Simulation summary

crystal & symmetry & system & method & remark & magnetic moment per atom [μB per atom] \\
\hline
SrFeO2 & P4/mmm & +2.4% biaxial strain in the (001) plane & WC & - & 0.8 \\
YbMn$_{2}$Sb$_{2}$ & P$\bar{3}$m1, trigonal & (0001) plane strained biaxially by -3%, remaining dimensions unchanged & DFT (PBE) & - & 0.0 \\
SmHfSi & I4/mmm, tetragonal & under 2 GPa & DFT (PBE) & - & 2.1 \\
Ni$_{6}$WO$_{12}$ & R$\bar{3}$, rhombohedral & - & PBE+U & - & 0.3 \\
YMnTeO$_{6}$ & C2/c, monoclinic & - & PBE+U & - & 0.4 \\
TaVS$_{5}$ & Pm, monoclinic & - & DFT (PBEsol) & - & 0.0 \\
CoAl$_{2}$B$_{6}$ & R$\bar{3}$m, rhombohedral & - & DFT-LDA & not the ground state & 0.2 \\
Mo$_{2}$CoNiSi$_{2}$ & R$\bar{3}$m, rhombohedral & - & DFT-LDA & - & 0.2 \\